## TiPdP (space group Pnma)
HSE12s results
calculated band gap: 0.00 eV

## (110) Ag₈In₃ surface (space group C2/m), 7.4 Å slab
HISS results
calculated band gap: 0.00 eV

## Fe₄Pd₄Ni₅, (100) surface slab, film thickness ~9 Å, plane indexed on the ordered lattice
HSE06 hybrid DFT results
calculated band gap: 0.00 eV

## Ba₅Sr₂ (space group R3̄m)
BEEF-vdW results
calculated band gap: 0.00 eV